DFT results

Within HSE06 ΔSCF, an N atom (bonded to 1 Ge at 1.92 Å and 3 Ga at 1.96 to 2.02 Å; bonded to the added Ge; 1.5 Å into the GaN from the interface at the Ga face (0001) of GaN) at a Ga dangling bond (backed by three N) with Ge in place of the Ga (charge +1; spin moment 1 μB; 0.9 Å into the GaN from the interface at the Ga face (0001) of GaN) in a stack of Al₂SiO₅/GaN(0001) stack (remark: atoms' shifts narrowly missed their lab check; one small model of the interface; the mean of any spin-split line) is found to have a change in the same atom's N 1s binding energy on introducing the defect of 1.06 eV.
An N atom (in C8H20N2OTa; bonded to C and Ta; accepting an H bond from O) of the adsorbed product of the step O-Ta(NtBu)(NEt2)2* + H2O → O-Ta(NtBu)(NEt2)(OH)* + HNEt2 (earlier: Ta(NtBu)(NEt2)3 binds at O-H and loses NEt2 as HNEt2) on (0001) face of hexagonal-phase La₂O₃ after hydroxylation, with OH at an areal density of 10.0 nm⁻² (at a coverage of 0.83/nm²) was studied in HSE06 ΔSCF on r2SCAN+rVV10 geometries (remark: not checked against measurements; one of several forms of this termination; the surface is metastable, as it has a lower form; the product may have lower forms; a little less sure, as it converged slowly), where its core-level N 1s binding-energy shift (relative to N bonded to C and Ta in gaseous Ta(NtBu)(NEt2)3) equals -1.69 eV.
Within r2SCAN ΔSCF, Mg on In's site next to N on P's site in zinc-blende InP (space group F-43m) (charge -1, atom: N with 1 Mg at 2.10 Å and 3 In at 2.23 Å, part of the defect) (remark: such values missed their lab check; one k-point can split like atoms by about 0.3 eV) is found to have a N 1s BE shift referenced to the nitrogen-on-phosphorus defect with charge 0 of -0.55 eV, an initial-state N 1s binding-energy shift with respect to the N_P defect with charge 0 of -0.70 eV and a final-state contribution to the N 1s core-level shift relative to N on the P site in charge state 0 of 0.15 eV.
A Sc–N defect pair (ScSi–NC) in 4H-SiC (space group #186) (4H polytype, charge 0, on the C site with 4 Si at 1.88 to 1.90 Å and the Si site with 4 C at 1.88 to 1.89 Å, atom: N with 3 Si at 1.83 Å and 1 Sc at 2.11 Å, part of the defect) was studied in PBEsol ΔSCF on r2SCAN geometries (remark: such values missed their lab check), where its N 1s BE shift referenced to the nitrogen-on-carbon defect with charge +1 equals -1.13 eV.
Within r2SCAN ΔSCF, Ca on Al's site next to Sc on Al's site in wurtzite AlN (space group P63mc) (charge -1, atom: N with 2 Al at 1.82 Å, 1 Sc at 2.00 Å and 1 Ca at 2.20 Å, 2.0 Å from the defect) (remark: such values missed their lab check) is found to have a ΔBE(N 1s) vs. defect-free bulk of -1.63 eV, a N 1s initial-state CLS vs. defect-free bulk of -1.38 eV and a screening contribution to the N 1s binding-energy shift with respect to the pristine crystal of -0.25 eV.
Within PBEsol ΔSCF on HSE06 geometries, an N atom (bonded to 4 Ga at 1.88 to 2.03 Å; 2.9 Å from the defect's centre; 3.2 Å into the GaN from the interface at the N face (000-1) of GaN) at interstitial H (charge +1; 5.2 Å into the GaN from the interface at the N face (000-1) of GaN) in a stack of Si₃N₄/GaN (polar faces) (remark: atoms' shifts narrowly missed their lab check; one small model of the interface) is found to have a N 1s core-level shift relative to the mean binding energy inside defect-free GaN of 0.78 eV, an initial-state component of the N 1s binding-energy shift, referenced to the average peak position inside the pristine GaN of 0.79 eV and a core-hole relaxation part of the N 1s chemical shift with respect to the mean line inside the defect-free GaN of -0.01 eV.
An N atom (bonded to 1 H at 1.03 Å, 2 Si at 1.84 to 2.10 Å and 1 Ga at 2.03 Å; 3.4 Å from the defect's centre; 1.3 Å into the amorphous Si3N4 from the interface at the metal face (0001) of Al0.25Ga0.75N) at a Ga dangling bond (backed by three N) (charge -1; 0.5 Å into the Al0.25Ga0.75N from the interface at the metal face (0001) of Al0.25Ga0.75N) in a stack of Si₃N₄/Al₀.₂₅Ga₀.₇₅N (polar faces) was studied in HSE06 ΔSCF (remark: atoms' shifts narrowly missed their lab check; one small model of the interface; the defect has rebonded away from its first site; includes this model's interface dipole), where its N 1s core-level shift relative to the mean binding energy inside defect-free Al₀.₂₅Ga₀.₇₅N equals 0.53 eV.
Within HSE06 ΔSCF on r2SCAN+rVV10 geometries, an N atom (bonded to 2 C and Hf; one of 4 alike) of intact adsorbed Hf(NEt2)4 on hydroxylated monoclinic HfO₂ (-111) facet with 2.3 terminal OH and 2.3 μ-OH groups per nm² (at a coverage of 0.57/nm²) (remark: not checked against measurements; at best metastable, as a reacted form is lower) is found to have a nitrogen 1s core-electron binding-energy shift relative to N bonded to 2 C and Hf in gaseous Hf(NEt2)4 of -0.65 eV.
Within PBEsol ΔSCF on r2SCAN+rVV10 geometries, an N atom (bonded to H and 2 C, and to Si of the surface) of intact adsorbed HNMe2 on bare β-Si3N4(10-10) (coverage 0.76 per nm²) (remark: not checked against measurements; a bond of the surface opens) is found to have a core-level N 1s binding-energy shift relative to N bonded to H and 2 C in gaseous HNMe2 of 3.10 eV.
An N atom (bonded to 2 H and Si, and to Cu of the surface) of intact adsorbed SiMe3(NH2) on clean Cu(111) surface (at a coverage of 1.14/nm²) was studied in r2SCAN ΔSCF on r2SCAN+rVV10 geometries (remark: not checked against measurements), where its core-level N 1s binding-energy shift (relative to N bonded to 2 H and Si in gaseous SiMe3(NH2), after adding the adsorbate-free surface's work function) equals -0.32 eV, its initial-state part of the N 1s shift (relative to N bonded to 2 H and Si in gaseous SiMe3(NH2), after adding the adsorbate-free surface's work function) equals 2.48 eV and its final-state (screening) part of the N 1s shift (relative to N bonded to 2 H and Si in gaseous SiMe3(NH2), after adding the adsorbate-free surface's work function) equals -2.80 eV.
An N atom (bonded to 3 Ga at 1.84 to 1.85 Å; 2.2 Å from the defect's centre; 3.5 Å into the GaN from the interface at the N face (000-1) of GaN) at a Ga vacancy (charge -3; 4.2 Å into the GaN from the interface at the N face (000-1) of GaN) in a stack of Al₂O₃/GaN(0001) stack was studied in r2SCAN ΔSCF on HSE06 geometries (remark: atoms' shifts narrowly missed their lab check; one small model of the interface; the glass has partly ordered), where its change in the same atom's N 1s binding energy on introducing the defect equals -2.48 eV.
Within PBEsol ΔSCF on r2SCAN+rVV10 geometries, an N atom (bonded to H and 2 C, and to Mo of the surface) of intact adsorbed HNEtMe on clean Mo(110) surface (at a coverage of 0.89/nm²) (remark: not checked against measurements) is found to have a core-level N 1s binding-energy shift (relative to N bonded to H and 2 C in gaseous HNEtMe, after adding the adsorbate-free surface's work function) of -0.06 eV.
An N atom (bonded to 3 Si at 1.69 to 1.79 Å; 4.5 Å from the defect's centre; 0.7 Å into the amorphous Si2N2O from the interface) at an N vacancy (charge -1; 3.2 Å into the amorphous Si2N2O from the interface) in a stack of (001)Si/Si₂N₂O structure was studied in r2SCAN ΔSCF on HSE06 geometries (remark: atoms' shifts narrowly missed their lab check; one small model of the interface), where its N 1s CLS vs. mean BE inside defect-free a-Si₂N₂O equals -0.63 eV.
N on O's site next to Zn on Ga's site in beta-Ga2O3 (space group C2/m) (charge 0, on the O site with 3 Ga at 1.84 to 1.94 Å and the Ga site with 4 O at 1.84 to 1.87 Å, atom: N with 1 O at 1.57 Å, 2 Ga at 1.93 to 2.00 Å and 1 Zn at 2.00 Å, part of the defect) was studied in PBEsol ΔSCF on r2SCAN geometries (remark: such values missed their lab check), where its N 1s BE shift referenced to the nitrogen-on-oxygen defect with charge -1 equals 3.04 eV.
An N atom (bonded to 1 H at 1.03 Å and 3 Si at 1.86 to 1.96 Å; bonded to the added H; 1.2 Å into the amorphous SiO2 from the interface at the Si face (0001) of 4H-SiC) at interstitial H (charge +1; 1.4 Å into the amorphous SiO2 from the interface at the Si face (0001) of 4H-SiC) in a stack of nitrogen-containing SiO₂ on the ±(0001) surfaces of 4H-SiC was studied in HSE06 ΔSCF (remark: atoms' shifts narrowly missed their lab check; one small model of the interface), where its change in the same atom's N 1s binding energy on introducing the defect equals 2.66 eV.
Within r2SCAN ΔSCF on r2SCAN+rVV10 geometries, an N atom (bonded to 2 C and Ta, and to Ga of the surface) of intact adsorbed Ta(NMe2)5 on clean (110)-oriented GaAs surface (at a coverage of 0.74/nm²) (remark: not checked against measurements) is found to have a N 1s core-level shift referenced to N with 2 C neighbours and one Ta neighbour in Ta(NMe2)5 vapour, averaged over 5 such atoms of 0.27 eV, an initial-state N 1s chemical shift relative to N bonded to 2 C and Ta in gaseous PDMAT, averaged over 5 such sites of 1.82 eV and a screening part of the nitrogen 1s chemical shift, ref. N bound to 2 C and Ta in gaseous PDMAT, averaged over 5 such atoms of -1.55 eV.